Computed values

Compound & Space group & Theory & Real part of the refractive index at 589 nm with the electric field perpendicular to c & Refractive index along the c axis at 589 nm \\
\hline
La2ZnTi2O8 & P-4m2 & r2SCAN shifted to the HSE06 gap & 2.14 & 2.16 \\